Calculated properties

[HSE06] Cs2KRbMg2Cd2Sb4 (Fmm2), uniaxial strain ∥ [100]: +1.2%: average electron effective mass = 0.18 m_e
[PBEsol] sodium strontium rhodium fluoride NaSrRhF6 (P312), +2.4% biaxial (0001) strain at constant perpendicular cell length (remark: doubtful): average electron effective mass = 4.59 m_e
[LDA] HgZn5S5Se (P3m1): average electron effective mass = 0.14 m_e
[r2SCAN] CsMg4SbAs2 (P4/mmm), (100)-plane biaxial strain: -1% (remark: doubtful): average electron effective mass = 0.24 m_e
[PBEsol] Cs2N3Cl (P4/mbm): average electron effective mass = 0.72 m_e
[PBEsol] lead oxide Pb3O4 (Pbam): average electron effective mass = 0.57 m_e
[r2SCAN] chalcopyrite CuGaS2, uniaxial strain ∥ [110]: -3%: average electron effective mass = 0.17 m_e [experiment: unstrained CuGaS2 (I-42d): electron mass 0.13 m_e (phase-shift-difference)]
[HLE17] potassium calcium tantalum oxide K2CaTa2O7 (I4/mmm): average electron effective mass = 0.50 m_e
[r2SCAN+D3(BJ)] C26H26F2N2S3 (P-1): average electron effective mass = 3.22 m_e
[rVV10] ytterbium chloride YbCl2 (P-3m1): average electron effective mass = 0.36 m_e
[PBEsol] MgBeZn4S6 (Cm), +2% uniaxial strain along [100]: average electron effective mass = 0.22 m_e
[r2SCAN] cesium beryllium arsenide CsBe4As3 (P4/mmm): average electron effective mass = 0.36 m_e
[PBEsol] cesium gallium telluride CsGaTe2 (Ama2): average electron effective mass = 0.66 m_e
[optB88-vdW] YAgSSe (P2_1), external pressure of 8 GPa: average electron effective mass = 0.54 m_e
[r2SCAN] indium gallium aluminum phosphide In3GaAl3P7 (R3m), +2% biaxial (0001) strain at constant perpendicular cell length: average electron effective mass = 0.16 m_e
[mTASK] W2MoSe6 (P-6m2): average electron effective mass = 0.71 m_e